DFT results

We ran DFT (LDA) on ordered Ga0.5Al0.5Sb0.75P0.25 (space group Pm, no. 6) and found that its ΔE_mix vs. R3m GaAlSb2 and R3m GaAlP2 is 40.25 meV per atom.